DFT results

## amorphous InGaZnO4 (cooled at 270 K/ps), In atom (neighbours O at 2.05, 2.14, 2.17, 2.22 and 2.27 Å; nearest metal In at 3.22 Å; 4.26 Å from the defect) at an O vacancy (charge +1; the missing O was bonded to 3 In and 1 Ga; nearest metals In at 1.5 Å, In at 2.1 Å, In at 2.4 Å, Ga at 2.8 Å and In at 3.6 Å)
HSE06 on r²SCAN geometries results
remark: not checked against measurements; a learned potential made the glass; this method's Ga and In couplings were 30 to 70% too small in two measured radicals; the isotropic part lacks core polarization; this form is never the stable one in HSE06
isotropic hyperfine parameter a for In-115: 161 MHz
¹¹⁵In hyperfine coupling tensor principal component (smallest in magnitude): 156 MHz
principal value of A(¹¹⁵In) with the second-largest magnitude: 157 MHz
largest-magnitude principal value of the ¹¹⁵In hyperfine tensor: 169 MHz

## the reaction ScBr* → Sc* + Br* on Al/Sc-terminated Al3Sc(111) precovered with 13.8 Al per nm², 1.16 nm² cell
harmonic transition-state theory on rev-vdW-DF2 results
remark: this method missed its lab check on clean surfaces' barriers
base-10 logarithm of the forward reaction rate constant in s⁻¹ at 200 °C: -0.8
base-10 logarithm of the forward reaction rate constant in s⁻¹ at 300 °C: 1.5
base-10 logarithm of the forward reaction rate constant in s⁻¹ at 400 °C: 3.1
log10 of the reverse rate constant in s⁻¹ at 300 °C, per site at unit coverages: 11.3

## one Mg atom on a free-standing graphene monolayer with a divacancy and 4 substitutional O at its rim, where it lands
r²SCAN+rVV10 results
atoms-in-molecules (AIM) charge on Mg: 1.05 e
minimum Mg–O separation: 2.16 Å

## amorphous TiO2 with 4.1 OH per nm², reaction SiMe3(NMe2) → SiMe3* + NMe2* (SiMe3(NMe2) = (dimethylamino)trimethylsilane), 1.46 nm² cell, gas at 10 Pa
transition-state theory on HSE06-D3(BJ)//r²SCAN+rVV10 results
remark: r2SCAN+rVV10 missed its lab check on sticking probabilities; one patch of a glass that a learned potential made; the product can fall back, so it assumes a further step that takes 1 s; with estimated vibrations
log10 of the net rate per site in s⁻¹ at 150 °C, ignoring competing reactions: -0.2
log10 of the net rate per site in s⁻¹ at 250 °C, ignoring competing reactions: -2.3
log10 of the net rate per site in s⁻¹ at 350 °C, ignoring competing reactions: -4.2
log10 of the net rate per site in s⁻¹ at 450 °C, ignoring competing reactions: -5.7

## the aqueous cleavage of the Zr-O bond of Zr(OH)3-OZr(OH)3 (a cluster model of ZrO2) by HF2⁻ with NH4⁺, 3 further explicit waters, etchant at 1 mol/L, its parts already together, a path on which the metal first binds the new group
ωB97M-V/C-PCM//B3LYP-D4 results
remark: this method missed its lab check; includes the metal's uptake of water; the metal may hold too few waters; forms with a further bridge, which can be much lower, were left out
free energy of the pre-reaction complex with respect to the isolated reactants at 25 °C: -56.8 kJ mol⁻¹
ΔG‡(TS1) vs. separated reactants (Zr–F formation, 25 °C): -51.6 kJ mol⁻¹
G_rel of the 1st intermediate (intact bond, new metal-bound group other than H2O, T = 25 °C, referenced to separated reactants): -135.5 kJ mol⁻¹
Gibbs free energy of TS2 (2 H transfers) relative to the separated reactants at 25 °C: -89.6 kJ mol⁻¹
Gibbs free energy change at 25 °C from the separated reactants to the second intermediate, with the bond intact and a new non-water ligand on the metal center: -123.5 kJ mol⁻¹
Gibbs free energy at 25 °C of the 3rd intermediate (bond uncleaved, newly coordinated non-aqua ligand on the metal) minus that of the isolated reactants: -204.4 kJ mol⁻¹

## amorphous In-Ga-Zn oxide (In:Ga:Zn = 1:1:2), H atom (neighbours Zn at 1.67 Å (which has 3 O), In at 1.88 Å (5 O); nearest O at 2.73 and 2.83 Å) at an O vacancy holding one H (charge -1; as H on metal; the missing O was bonded to 3 In and 1 Zn; nearest metals Zn at 1.9 Å, In at 2.2 Å, In at 2.6 Å, In at 3.1 Å and Zn at 3.7 Å)
LAK on r²SCAN geometries results
remark: such values missed their lab check, which had only other elements; a learned potential made the glass; metals trap two of the electrons, and in HSE06 such forms are almost never as stable as charge +1; includes a lasting rearrangement of the glass
C_Q(²H): 0.073 MHz
ηQ: 0.23

## uncharged 180° domain wall in an SnS-type monolayer of SnSe, at +4% strain along the armchair axis with the other axis held, started between two rows, two walls per 10 cells
r²SCAN+rVV10 results
remark: not checked against measurements; the wall may be at a saddle, and functionals differ widely
wall line energy γDW (negative values indicate a preference for stripes): 73.98 meV/Å
wall width (from the steepest gradient between rows): 4.1 Å
ratio of the peak polar displacement between domain walls to that of the monodomain layer: 1.01

## the gas-phase dissociative ionization e⁻ + HfS → Hf⁺ + S + 2 e⁻
PBE0-D3(BJ)//ωB97X-D3(BJ) results
remark: not checked against measurements; includes a large, rough spin-orbit shift; an atom's spin-orbit lowering may be too small
thermodynamic threshold (T = 0 K): 12.51 eV

## the reaction Al(acac)(CH3)2* → Al(acac)(CH3)* + CH3* on Al/Rh-terminated RhAl(110), acac: acetylacetonate
RPBE//rev-vdW-DF2 results
remark: this method puts whole depositions too far uphill
reaction energy for separately adsorbed reactants and products: -0.43 eV

## OH-terminated amorphous SiO2 (4.1 OH nm⁻²), reaction O-H* + Hf(NEtMe)4 → O-Hf(NEtMe)3* + HNEtMe (Hf(NEtMe)4 = tetrakis(ethylmethylamido)hafnium) at a full inhibitor layer of (dimethylamino)trimethylsilane (bound by SiMe3(NMe2) + H* → SiC3H9* + C2H7N; 2.8 per nm²), 1.45 nm² cell
r²SCAN+rVV10 results
remark: not checked against measurements; an unconfirmed saddle; one patch of a glass that a learned potential made; the slab has a lower form
energy of the transition state with respect to the separated reactants: 1.04 eV
transition-state energy relative to the adsorbed state: 1.79 eV

## C in Fd-3m, Au on C's site, in its lowest form at each charge
r²SCAN results
remark: the spin is unsure
defect relaxation volume in charge state +1 at EF = E_VBM: 15.3 Å3
relaxation volume at charge +1, Fermi level at the bottom of the conduction band: 16.1 Å3
change in formation energy per unit tensile biaxial strain in the (001) plane for charge state +1 with the Fermi level at the valence band maximum: -769 meV/%
strain sensitivity of the defect formation energy under [110] uniaxial tensile stress, signed minimum over orientations (q = +1, Fermi level at VBM): -425 meV/%
maximum strain derivative of the defect formation energy over orientations, uniaxial tension along [110], charge state +1, Fermi level at the VBM: -334 meV/%

## gas-phase reaction SBr2 → SBr + Br
a collision-limit estimate on PBE0-D3(BJ) results
remark: not checked against measurements
upper-limit estimate of log10(k∞ / s⁻¹) at T = 200 °C: -6.8
upper-limit estimate of log10(k∞ / s⁻¹) at T = 300 °C: -2.9
upper-limit estimate of log10(k∞ / s⁻¹) at T = 400 °C: -0.1

## hydroxylated monoclinic ZrO2(-111), with 4.5 bridging OH per nm², C atom (in C6H18N3Zr; bonded to 3 H and N; one of 6 alike) of the adsorbed product of the step O-H* + Zr(NMe2)4 → O-Zr(NMe2)3* + HNMe2, coverage 0.75 per nm²
HSE06 ΔSCF on r²SCAN+rVV10 geometries results
remark: its lab check passed, but had no case like this; the product may have lower forms
C 1s XPS peak position on a binding-energy scale zeroed at the adsorbate-free surface's vacuum level and calibrated with one measured line: 290.13 eV

## second transition state in the aqueous cleavage of the Si-Si bond of Si(OH)3-SiH2CH3 (a cluster model of carbon-doped silicon) by OH⁻, 3 further explicit waters, etchant at 1 mol/L, associative path; at this point: Si-Si breaks and H transfer
B3LYP-D4/C-PCM results
Si–Si(leaving group) distance: 3.007 Å
abs(ν_imag): 158 1/cm

## bare monoclinic HfO2(-111), N atom (bonded to 2 C and Si, and to Hf of the surface; one of 2 alike) of intact adsorbed SiMe2(NMe2)2, coverage 0.76 per nm²
r²SCAN ΔSCF on r²SCAN+rVV10 geometries results
remark: not checked against measurements; at best metastable, as a reacted form is lower
N 1s BE shift referenced to N attached to 2 C and one Si in BDMADMS vapor: 0.88 eV
initial-state contribution to ΔEB(N 1s), referenced to the N site with one Si and 2 C neighbors in Si(CH3)2[N(CH3)2]2(g): 2.23 eV
relaxation part of the N 1s BE shift with respect to N bonded to 2 C and one Si in gas-phase BDMADMS: -1.35 eV

## dissociation of adsorbed cyclo[C(CH2CH3)CH2CH2CH2CH2CH] into cyclo[C(CH2CH3)CH2CH2CH2CHCH]* and H* on Mo(110)
harmonic transition-state theory on RPBE//rev-vdW-DF2 results
remark: the reactant is unbound in this method, so this means little
base-10 logarithm of the forward reaction rate constant in s⁻¹ at 200 °C: 11.0
base-10 logarithm of the forward reaction rate constant in s⁻¹ at 300 °C: 11.4
base-10 logarithm of the forward reaction rate constant in s⁻¹ at 400 °C: 11.6

## H/Si(100)-(2×1) at 1 ML coverage (one H on each dimerized Si), band of the Si-H stretch of SiH bonded to three Si (3 modes per cell) at the reacting site before the step Si-H* + Si(nPr)Cl3 → Si-Si(nPr)Cl2* + HCl, 1.2 nm² cell
PBEsol results
intensity-weighted ⟨ν̃_harm⟩: 2097 1/cm

## In on B's site beside a vacancy of N in free-standing monolayer h-BN
dielectric-dependent range-separated hybrid r²SCAN results
remark: such values missed their lab check
(0/+1) CTL above the VBM: 2.73 eV
vacuum-referenced (+1/0) charge transition level: -5.12 eV
acceptor ionization energy (-1/0): 4.78 eV
vacuum-referenced (0/-1) charge transition level: -3.07 eV

## Si-Si bond cleavage in Si(OH)3-SiH3 (a cluster model of silicon) by HF2⁻ in aqueous solution, 1 further explicit water, etchant at 1 mol/L, associative path
PBE0-D3(BJ)/SMD//B3LYP-D4 results
remark: this method missed its lab check; with so few waters the separated reactants lie too high, so the etchant seems too reactive
ΔG‡ at 25 °C (maximum rise in G from the reactants or any prior minimum): 55.2 kJ mol⁻¹
log10 of the Eyring rate constant per bond (s⁻¹) at 25 °C and 1 M etchant: 3.1

## zincblende GaAs, Zr(Ga)
DD-RSH-CAM results
remark: spin-orbit coupling matters here, and is left out; less sure for a partly filled d or f shell; this method missed its lab check
(0/+1) CTL above the VBM: 1.10 eV
donor ionization energy (0/+1): 0.48 eV

## breakup of a free Sc(OH) molecule into atomic scandium and OH⁻ on electron capture
r²SCAN-D4//ωB97X-D3(BJ) results
remark: not checked against measurements
thermodynamic threshold (T = 0 K): 3.51 eV

## the aqueous cleavage of the Ge-O bond of GeH(GeH3)2-OH (a cluster model of germanium) by HF with H3O⁺, 3 further explicit waters, etchant at 1 mol/L, its parts already together, associative path
ωB97M-V/SMD//B3LYP-D4 results
remark: this method missed its lab check; rough, as its top isn't a saddle
ΔE‡_elec(gas) contribution to ΔG‡ (25 °C): -64.8 kJ mol⁻¹
implicit-solvent correction to the activation free energy at 25 °C: 13.9 kJ mol⁻¹
ZPE contribution to ΔG‡ at 25 °C: 10.5 kJ mol⁻¹
thermal enthalpy contribution to ΔG‡ at 25 °C: 4.2 kJ mol⁻¹
-TΔS term in the Gibbs free energy barrier at 25 °C: 46.2 kJ mol⁻¹

## isolated system of one neutral calcium atom and one neutral strontium atom, lowest electronic state found, relative to the separate atoms
scalar-relativistic LDA results
remark: not checked against measurements
interaction energy at a separation of 0.6 Å: 788.2 eV
interaction energy at a separation of 0.7 Å: 493.9 eV
interaction energy at a separation of 0.8 Å: 318.8 eV
interaction energy at a separation of 0.9 Å: 207.9 eV
interaction energy at a separation of 1 Å: 137.7 eV
interaction energy at a separation of 1.1 Å: 94.21 eV

## elementary step SiHI* → SiI* + H* on the Si-terminated (210) surface of TiSi (cell with b < c < a)
rev-vdW-DF2 results
remark: not checked against measurements
reaction energy for separately adsorbed reactants and products: 0.26 eV

## gaseous GaCl3(PH3)⁺, doublet, in loosely held pieces, cation of: trichloro(phosphine)gallium
ωB97X-D3(BJ) results
remark: DFT may falsely share the charge between the ion's pieces
Hirshfeld charge q(Ga): 0.59 e
least positive Hirshfeld charge at a single Cl center: -0.10 e
highest net charge on an individual chlorine atom from Hirshfeld population analysis: -0.03 e
integrated spin density on the Ga atom (Hirshfeld partitioning): 0.01
lowest Hirshfeld spin population among the chlorine atoms: 0.00
max. Hirshfeld spin on any one Cl atom: 0.23

## unimolecular gas-phase decomposition of the rearranged TaI5 monocation to TaI4 + I⁺
ωB97M-V//ωB97X-D3(BJ) results
remark: not checked against measurements; includes a large, rough spin-orbit shift
dissociation energy D_0: 3.74 eV

## 3C-SiC, F(C), 3C polytype, charge +2, spin 1/2, about C3v symmetry, nucleus: C with 4 Si at 1.87 to 1.89 Å, 4.53 Å from the atom with the most spin, mean of 3 alike
HSE06 results
remark: probably depends on the cell's size
¹³C hyperfine A-tensor eigenvalue closest to zero: 16.1 MHz
A(¹³C) principal value (second largest in magnitude): 16.1 MHz
A(¹³C) principal value (largest in magnitude): 16.8 MHz
part of the ¹³C hyperfine constant a_iso due to core-electron spin polarization: 0.22 MHz

## gas-phase reaction Ni(CO)3(OH2) → Ni(CO)2(OH2) + CO
ωB97M(2)//PBE0-D3(BJ) results
remark: this method missed its lab check
BDE_298: 128.5 kJ mol⁻¹

## amorphous In-Ga-Zn oxide (In:Ga:Zn = 10:1:1), O atom (neighbours In at 2.08 Å (which has 6 O), In at 2.12 Å (5 O), In at 2.17 Å (5 O)), defect-free, quenched sample 4, 1 eV broadening, energy scale calibrated to ZnO's measured peak
r²SCAN with half a core hole results
remark: not checked against measurements; a learned potential made the glass
σ_peak (O K-edge absorption, 1st of 4 peaks): 1.30 Mb
O K-edge XANES peak height (absolute cross section, 2nd of 4 peaks): 0.74 Mb
peak absorption cross section σ_peak at the oxygen K edge (3rd peak out of 4): 0.71 Mb
O K-edge absorption cross section at the 4th of 4 peaks: 0.67 Mb

## clean Ta(110), reaction MoCl5 → MoCl4* + Cl*, 1.23 nm² cell
optB88-vdW//r²SCAN+rVV10 results
remark: not checked against measurements; the path is probably at a poor site
ΔE_rxn (separated reactants → adsorbed products): -7.52 eV

## Ti→Al substitution (Ti in place of Al) at the Σ3 (111)[1-10] symmetric tilt GB in CsCl-structure IrAl, one solute atom per 0.62 nm²
PBEsol results
remark: not checked against measurements; the fracture surfaces are metastable
Rice-Wang change in work of separation per solute atom, solute at its most stable site on either fracture surface (negative if embrittling): 0.15 eV

## aqueous [Ni(OH)(H2O)5]²⁺, octahedral, quartet
ωB97M-V/SMD//B3LYP-D4 with no outer waters results
remark: a ligand is largely a radical, so the oxidation state is only formal
ε_HOMO: -11.489 eV
energy of the lowest unoccupied molecular orbital (which may be diffuse): -3.040 eV
Gibbs energy of solvation in a continuum solvent: -945.9 kJ mol⁻¹
electric dipole moment μ (centre-of-mass origin): 6.01 D